Formula & Case & Method & Closest Cl···W contact, Cl of the molecule to W of the surface [Å] & Height of the precursor Mo atom above the topmost heavy atom of the undisturbed layer [Å] & net molecular charge in the adsorbed state (Bader partitioning) [e] \\
\hline
bare W(110) & MoCl5 adsorbed on a full inhibitor layer of 1,3-dimethylimidazol-2-ylidene (bound by IMe → C5H7N2* + ½ H2; 3.4 per nm²), 1.48 nm² cell & r2SCAN+rVV10 & 2.58 & 0.8 & -1.59 \\